Calculated properties

| compound | case | theory | remark | vertical transition level relative to the a-Si3N4 valence band maximum, q = 0 → -1 [eV] | energy gained by relaxing the defect in charge state -1 from the geometry of charge state 0 [eV] | vertical transition level relative to the a-Si3N4 valence band maximum, q = -1 → 0 [eV] | energy gained by relaxing the defect in charge state 0 from the geometry of charge state -1 [eV] | ΔQ between the relaxed geometries of charge states 0 and -1 [amu^½ Å] |
|---|---|---|---|---|---|---|---|---|
| a-Al2O3/a-Si3N4 interface with a nearby nitrogen vacancy | 1.2 Å into the amorphous Si3N4 from interface 2, at a site bonded to 3 Si | HSE | one site in one model; a metastable level; the defect moves or rebonds away from this site; this method missed its lab check; includes rebonding | 3.80 | 1.65 | 0.80 | 1.36 | 12.0 |